Calculated properties

r²SCAN run on Al on N-terminated diamond(110) finished: interface energy E_int = 3.95 J/m^2